Simulation summary

| formula | system | functional | total magnetic moment per atom [μB per atom] | measured |
|---|---|---|---|---|
| rutile-type CrO2 | uniaxial strain ε = +0.5% along [001] | DFT (PBEsol) | 0.7 | unstrained CrO2 (P42/mnm): saturation moment per atom = 0.677 μB |